Calculated properties

We ran r²SCAN on cubic boron nitride (+1.2% uniaxial deformation along [110]) and found that its computed bandgap is 4.82 eV. As measured, unstrained BN (cubic, F-43m) has a band gap of 6.4 eV.

We ran revPBE on cubic Zn4Te3O in P-43m (remark: doubtful) and found that its DOS near E_F (about ±0.2 eV) is 0.109 states/eV per atom.

We ran GGA-PBEsol on tetragonal Zr2Co2In in P4/mbm and found that its cell volume per atom is 16.4 A^3/atom.

When In2Ga4N3As3 in P3m1 is calculated with PET-OMat-S (machine-learned potential), the cell volume per atom is 17.8 A^3/atom.